Simulation summary

Within r2SCAN, Cd substituting for Cu (next to 2 Co, 6 Cu and 6 Ti) in Ti4CoCu3 (P4mm) (1 in 12) is found to have a lattice constant a of 4.328 Å, a lattice constant c of 6.019 Å, a mean distance from the doped site to its 14 nearest neighbours of 2.838 Å and a change in volume per atom of 1.861 %.